S$_{4}$SeZn$_{5}$ (No. 156), at 300 K / r²SCAN / lattice thermal conductivity κ$_{L}$ of an individual 100 nm crystallite along the a axis 7.7 W/(m K) / κ$_{L}$ ∥ b (within one 100 nm grain) 7.7 W/(m K) / κ$_{L}$ along c in a single 100 nm grain 3.8 W/(m K)
AgO$_{8}$ScW$_{2}$ (No. 15), at 600 K / r²SCAN / lattice thermal conductivity κ$_{L}$ of an individual 100 nm crystallite along the a axis 1.9 W/(m K) / κ$_{L}$ ∥ b (within one 100 nm grain) 1.3 W/(m K) / κ$_{L}$ along c in a single 100 nm grain 2.5 W/(m K)
TeZr$_{2}$ (No. 62), at 600 K / r²SCAN (remark: metallic, and in good metals electrons carry most of the heat; the lattice part leaves out scattering by electrons, so may be too high) / lattice thermal conductivity κ$_{L}$ of an individual 100 nm crystallite along the a axis 1.3 W/(m K) / κ$_{L}$ ∥ b (within one 100 nm grain) 2.3 W/(m K) / κ$_{L}$ along c in a single 100 nm grain 1.6 W/(m K)
SrBiO3 (R3), at 300 K / r²SCAN / lattice thermal conductivity κ$_{L}$ of an individual 100 nm crystallite along the a axis 2.0 W/(m K) / κ$_{L}$ ∥ b (within one 100 nm grain) 2.0 W/(m K) / κ$_{L}$ along c in a single 100 nm grain 1.5 W/(m K)